Calculated properties

crystal	system	functional	remark	¹⁷O quadrupole coupling C_Q (eQV_zz/h) [MHz]
amorphous InGaZnO4	O atom (bonded to 1 In, 1 Ga and 1 Zn; 2.82 Å from the defect) at an O vacancy holding one H (charge -1; as H on metal; the missing O was bonded to 1 Ga and 2 Zn; nearest metals Ga at 1.7 Å, Zn at 1.9 Å, Zn at 2.1 Å, Ga at 3.2 Å and Ga at 3.6 Å)	LAK on r²SCAN geometries	such values missed their lab check; a learned potential made the glass; it may ionize in a larger cell; metals trap two of the electrons, and in HSE06 such forms are almost never as stable as charge +1	4.69